DD-r2SCANH with spin-orbit coupling predicts that Ba<sub>8</sub>MgSn<sub>7</sub>O<sub>16</sub> [#8] has a calculated band gap of 2.4 eV.